Calculated properties

Calculations on Ca3Zr2SnN6 [C2/m] with r²SCAN yield a stiffness matrix element C46 of -6.4 GPa.

Calculations on Fe5Co2 [C2/m] with r²SCAN yield a formation energy of -0.09 eV per atom.

Calculations on intermetallic Sr3Cu2Zn9 [Immm] with r²SCAN yield a minimum Cu–Zn interatomic distance of 2.47 Å, a Zn–Zn nearest-neighbor distance of 2.59 Å and a minimum Sr–Zn interatomic distance of 3.23 Å.

With r²SCAN, we obtain for ordered Ta0.5Nb0.5 [Fd-3m] a 5d orbital population per Ta atom (occupied states) of 4.0, a centroid of the occupied Ta 5d PDOS (E_F = 0) of -1.64 eV, a 4d orbital population per Nb atom (occupied states) of 4.3 and a centroid of the occupied Nb 4d PDOS (E_F = 0) of -1.68 eV.

With r²SCAN, we obtain for B2 AlOs a reflectivity at 450 nm of 18 %, a reflectivity at 550 nm of 69 %, a reflectivity at 633 nm of 87 % and a reflectivity at 650 nm of 89 %.

With r2SCAN+rVV10, we obtain for C14H15ClN2O2S [P-1] a hole effective mass at 9 degrees from the crystallographic a direction of 7.7 m₀, an effective mass of holes at 16° to the ac-plane normal of 15 m₀ and an effective mass of holes at 19° to the c-axis of 33 m₀.

Experimentally, Cu3Al (bcc, Im-3m) has a Young's modulus of 81.4 GPa (polycrystal, 873 K). Calculations on Cu3Al [P63/mmc] with r²SCAN yield a shear modulus μ of 54.8 GPa, a Young's modulus E of 147 GPa, a lateral contraction ratio ν of 0.34, a density ρ of 7.49 g cm⁻³, a B of 152 GPa and a universal anisotropy index A^U of 0.50.

With r2SCAN+rVV10, we obtain for La3NTe3 [C2/m] a density-of-states mass of conduction electrons of 1.0 m₀, a CB effective density of states at room temperature of 2.6e+19 per cm³, an E_CB2 − E_CB1 of 0.00 eV, a valence-band hole effective mass of 1.0 m₀, a hole DOS effective mass of 1.0 m₀ and an effective density of states for holes at room temperature of 2.6e+19 per cm³.